Computed values

Task: estimate the r2SCAN + spin-orbit coupling result for free carriers (electrons) in monoclinic TiGeTe6 [C2/m] (remark: The undoped crystal's own electrons and holes change the coefficient by 10 μV/K or more up to 10¹⁹ per cm³ at 600 K and up to 10²⁰ at 900 K, and the second set's often at heavier doping and lower temperature too. Those values hang on the gap, and on giving electrons and holes the same relaxation time. r2SCAN usually makes a gap too narrow. HSE06 gives these bands a gap of 0.48 eV).
Answer: thermoelectric power at 600 K and a carrier density of 1e+21 cm⁻³ -59 uV/K

Task: estimate the r2SCAN + spin-orbit coupling result for free carriers (electrons) in orthorhombic La4SiO8 [Pnma] (remark: The electrons are so heavy that they may hop rather than move in bands, which the calculation assumes).
Answer: thermoelectric power at 600 K and a carrier density of 1e+18 cm⁻³ -783 uV/K, thermoelectric power at 600 K and a carrier density of 1e+19 cm⁻³ -584 uV/K, thermoelectric power at 600 K and a carrier density of 1e+20 cm⁻³ -386 uV/K and thermoelectric power at 600 K and a carrier density of 1e+21 cm⁻³ -186 uV/K

Q: What does HSE06 + spin-orbit coupling give for p-type carriers in trigonal MgZn4Te5 [P3m1]?
A: The thermoelectric power at 600 K and a carrier density of 1e+18 cm⁻³ is 512 uV/K, the thermoelectric power at 600 K and a carrier density of 1e+19 cm⁻³ is 322 uV/K, the thermoelectric power at 600 K and a carrier density of 1e+20 cm⁻³ is 168 uV/K and the thermoelectric power at 600 K and a carrier density of 1e+21 cm⁻³ is 56 uV/K.

Q: What does HSE06 + spin-orbit coupling give for free carriers (electrons) in trigonal Sr2CaTe3 [P-3m1]?
A: The thermoelectric power at 600 K and a carrier density of 1e+18 cm⁻³ is -567 uV/K, the thermoelectric power at 600 K and a carrier density of 1e+19 cm⁻³ is -370 uV/K, the thermoelectric power at 600 K and a carrier density of 1e+20 cm⁻³ is -182 uV/K and the thermoelectric power at 600 K and a carrier density of 1e+21 cm⁻³ is -55 uV/K.